Calculations on tetragonal Ag1 Rh2 Ti3 (P4/mmm, tetragonal) with PBEsol yield a computed VBM–CBM gap of 0.0 eV. With rev-vdW-DF2, we obtain for Cs3Rb2AuSb2 (R-3m) an orientationally averaged effective hole mass (harmonic average) of 0.924 m_0. With HISS+SOC, we obtain for rhombohedral LZC (R-3, rhombohedral) a computed direct band gap of 5.737 eV. Calculations on orthorhombic Au1 In3 Ni2 (Cmmm, orthorhombic) with PBEsol yield an incompressibility of 112 GPa. Calculations on tetragonal Al3 Pt4 W1 (P4/mmm, tetragonal) with HSE06 yield an average volume per atom of 14 A^3/atom. Calculations on monoclinic Br2 Se2 Zr1 (C2/m, monoclinic) (-1.2% biaxial strain parallel to (001)) with HSE06+D3 yield a computed direct band gap of 2.103 eV, a ΔE vs. the undeformed cell of 2.308 meV/atom and an avg. in-plane stress (+ = tension) of -1.069 GPa. With MACE-MPA-0 (machine-learned potential), we obtain for hexagonal Mo3 Ru4 V1 (P-6m2, hexagonal) an isotropic shear modulus μ (Hill approximation) of 64.94 GPa, a VRH Young's modulus of 179.5 GPa, a single-crystal elastic constant C11 of 345.5 GPa, a single-crystal elastic constant C12 of 201.1 GPa, a single-crystal elastic constant C13 of 192.9 GPa and a single-crystal elastic constant C33 of 423.6 GPa. Calculations on orthorhombic Ba1 Cu3 O5 Sr1 (Amm2, orthorhombic) (-2% biaxial strain parallel to (001)) with HSE06 yield a density of states within about 0.2 eV of the Fermi energy of 0.117 states/eV per atom, a ΔE vs. the undeformed cell of -12.20 meV/atom and an avg. in-plane stress (+ = tension) of 3.113 GPa. With DD-r2SCANH, we obtain for trigonal Pb5 S6 Sn1 (P-3m1, trigonal) (fixed Pb5SnSe6 cell) a computed VBM–CBM gap of 1.1 eV. Calculations on monoclinic ordered GaP0.6As0.4 (Cm, monoclinic) with MACE-MPA-0 (machine-learned potential) yield an isotropic shear modulus μ (Hill approximation) of 41.51 GPa, a VRH Young's modulus of 105.5 GPa, a Poisson's ratio (Voigt–Reuss–Hill average) of 0.271, a Vickers hardness HV from an empirical formula of 6.268 GPa, a longitudinal wave velocity of the polycrystalline aggregate of 5.429 km s⁻¹ and a transverse elastic wave velocity in the polycrystal of 3.043 km s⁻¹. With PBEsol, we obtain for orthorhombic Cd1 Fe9 Zn2 (Cmmm, orthorhombic) (remark: doubtful) a density of states within about 0.4 eV of the Fermi energy of 1.015 states/eV per atom, a spin polarization near EF of -0.07 %, an isotropic shear modulus μ (Hill approximation) of 98.34 GPa, a VRH Young's modulus of 250.1 GPa, a highest Gamma-point phonon wavenumber of the calculated cell of 279.5 cm⁻¹ and a max. atomic spin moment ms of 1.825 μB. Calculations on PbSi4C5 (P3m1) with AK13 yield an orientationally averaged effective hole mass (harmonic average) of 0.706 m_0.